Simulation summary

atomistic model 3 of SiO2 on the (001) surface of silicon, Si atom (bonded to 3 O at 1.61 to 1.64 Å and 1 Si at 2.40 Å; 1.2 Å from the defect's centre; 3.3 Å into the amorphous SiO2 from the interface) at an O vacancy (charge 0; 2.7 Å into the amorphous SiO2 from the interface) in a stack by PBEsol ΔSCF on HSE06 geometries (remark: atoms' shifts narrowly missed their lab check; one small model of the interface; the frozen core made Si's shifts 12% too large in test molecules; includes this model's interface dipole) -> Si 2p CLS vs. the average BE inside defect-free Si 2.87 eV, Si 2p ΔBE (initial-state part, ref. mean BE inside the Si without the defect) 1.15 eV, core-hole relaxation contribution to the Si 2p photoelectron binding-energy shift, with zero at the mean line inside the defect-free silicon 1.72 eV